First-principles data

Task: estimate the DFT-r2SCAN result for a (100) slab of orthorhombic CaNiSn$_2$ in Cmcm (terminated by CaNiSn$_2$ over CaNiSn$_2$).
Answer: tensile surface stress τ averaged over in-plane directions 1.6 N/m

Task: estimate the DFT-r2SCAN result for the (001) surface of SrCu3O4 in P4/mmm (ending in half a plane of Sr over Cu3O4).
Answer: tensile surface stress τ averaged over in-plane directions -0.2 N/m

Task: estimate the DFT-r2SCAN result for a (101) slab of tetragonal Os$_2$Al$_3$ in I4/mmm (terminated by a half-occupied layer of Al over Al and Os).
Answer: tensile surface stress τ averaged over in-plane directions 3.0 N/m

Q: What does r2SCAN+rVV10 give for a (110) slab of tetragonal La$_5$ZnTe$_4$ in I4/m (terminated by LaTe over Te)?
A: The tensile surface stress τ averaged over in-plane directions is 0.7 N/m.